crystal; space group; system; method; remark; result
ScAl₂P₆; P6/mmm; -; DFT-PBEsol; -; heat of formation -0.03 eV atom⁻¹
Ba3SrZn3F14; P31m; -; HSE12s; -; computed Eg (direct) 8.120 eV
Sr₄CaZn; P4/mmm; biaxially strained by -3.6% in the (001) plane, cell otherwise fixed; DFT-PBEsol; -; "density of electronic states g(E) within roughly 0.2 eV on either side of the Fermi level 1.062 states/eV per atom; strain energy 13.69 meV/atom; average in-plane stress (tensile positive) -1.605 GPa"
MgScAl6; P4/mmm; +1% biaxial strain in the (001) plane; DFT-PBEsol; doubtful; strain energy 1.962 meV/atom
V2CrSi6; C222; -; DFT (r2SCAN); -; "unit cell dimension a 4.474 angstrom; lattice constant b 7.791 angstrom; cell length c 6.301 angstrom; ρ 4.875 g/cm³; ⟨dNN⟩ 2.456 angstrom; d_min(Si–first shell) 2.449 angstrom"
Fe₃Co₃PdNi₅; Pmm2; external pressure of 16 GPa; DFT-PBEsol; -; magnetic moment per atom 1.35 μB/atom
Cs2MnF2Br4; I4/mmm; on the lattice of Cs2MnF2Cl4; GAM; -; "density of electronic states g(E) within roughly 0.2 eV on either side of the Fermi level 0.146 states/eV per atom; spin polarization around the Fermi energy 25.68 %; largest atomic spin magnetic moment 3.258 Bohr magnetons"
GaAl₄PAs₄; Imm2; -; DFT (r2SCAN); doubtful; CBM effective mass 0.33 m₀
Zr₃S₂Se₂Te₂; P3̄m1; ordered P3̄m1 structure with 17% unlike-atom pairs; PET-OMAD-S (machine-learned potential); doubtful: it includes the strain energy of another functional's geometry; energy per atom referenced to the P3m1-ordered phase with 33% unlike pairs 0.314 meV/atom
PbCd₃SSe₃; P3m1; -; hybrid DFT (HSE06); -; computed VBM–CBM gap 1.86 eV
Pb4Sn2S3Se3; Cm; -0.5% biaxial strain in the (100) plane; r²SCANh+SOC; -; computed VBM–CBM gap 0.49 eV
Sc₄ZrCd₅; P4/mmm; same cell size and shape as Sc₄ZrZn₅; PET-OMAD-S (machine-learned potential); -; "G_VRH 41.22 GPa; VRH Young's modulus 113.0 GPa; c11 158.7 GPa; c12 136.7 GPa; c13 139.2 GPa; c33 160.3 GPa"
Sc₃RuCoGa₄; P6̄; (0001) plane strained biaxially by -2.4%; DFT-PBEsol; -; average volume per atom 15.7 Å3/atom
CdBiO₂F; P2₁/m; -; HSE06+D3; -; ⟨dNN⟩ (Bi site, 4-fold coordination) 2.194 angstrom
Zn2SSe; R3m; -; PBE0@PBE; -; computed VBM–CBM gap 3.31 eV
Mg3HgAg2; P4/mmm; -; DFT (r2SCAN); -; average volume per atom 18.7 Å3/atom